Calculated properties

α-cristobalite SiO2(101) with 4.9 single silanols per nm², F atom (in F4P; bonded to P; F-P 1.55 Å; one of 2 alike) of reacted PF5 (split into F4HOP (with OH from the slab, with no bond to the surface) and F (on Si)), coverage 0.61 per nm²
functional: PBEsol ΔSCF on r²SCAN+rVV10 geometries
remark: not checked against measurements; other products may be lower
F 1s core-level shift vs. the mean of the non-equivalent P-bonded F sites in gaseous PF$_{5}$: -1.19 eV

ordered Hf$_{0.5}$Zr$_{0.5}$O$_{2}$ (Pc, No. 7), fluorine–magnesium defect pair (F$_{\mathrm{O}}$–Mg$_{\mathrm{Hf}}$), polar orthorhombic phase, Hf and Zr in alternate (001) planes, charge -1, on the O site with 2 Hf at 2.04 to 2.13 Å and 1 Zr at 2.17 Å, atom: F with 1 Mg at 2.09 Å, 1 Hf at 2.25 Å, 1 Zr at 2.29 Å and 3 O at 2.52 to 2.68 Å, part of the defect
functional: PBEsol ΔSCF on r²SCAN geometries
remark: such values missed their lab check, which had only other elements
F 1s core-level binding energy shift relative to substitutional F on the O site in charge state +1: -0.84 eV

Ru(0001), with a full layer of H in fcc hollows, F atom (in C4HF6; bonded to C; F-C 1.34 Å; one of 4 alike) of reacted hexafluorobutadiene (turned into C4HF6 (with H from the slab, on Ru)), coverage 0.99 per nm²
functional: RPBE ΔSCF on r²SCAN+rVV10 geometries
remark: not checked against measurements; other products may be lower
F 1s binding energy shift relative to F bonded to C in gas-phase C$_{4}$F$_{6}$ (1.31 Å from its heavy neighbor), with the adsorbate-free surface's work function added: -2.78 eV

clean (010)-oriented NiSi surface (Pnma convention, b shorter than a and c), F atom (bonded to C; one of 6 alike) of intact adsorbed hexafluorobutadiene, adsorbed at a surface density of 0.89 × 10¹⁴ per cm²
functional: r²SCAN ΔSCF on r²SCAN+rVV10 geometries
remark: not checked against measurements; the thin slab distorts; the surface is metastable, as it has a lower form; at best metastable, as a reacted form is lower
F 1s binding energy shift relative to F bonded to C in gas-phase C$_{4}$F$_{6}$ (1.31 Å from its heavy neighbor), with the adsorbate-free surface's work function added: -3.87 eV
initial-state part of the F 1s shift (relative to F bonded to C in gaseous C4F6, 1.31 Å from its heavy neighbour, after adding the adsorbate-free surface's work function): -1.35 eV
final-state (screening) part of the F 1s shift (relative to F bonded to C in gaseous C4F6, 1.31 Å from its heavy neighbour, after adding the adsorbate-free surface's work function): -2.52 eV